Computed values

Formula; Symmetry; Method; Remark; Mixing energy relative to Ti2GeAsTe2 and Ti2SnAsTe2 in the P-4m2 structure [meV/atom]
Ti4SnGeAs2Te4; I-42m; r²SCAN+rVV10; doubtful: it includes the strain energy of another functional's geometry; 24.84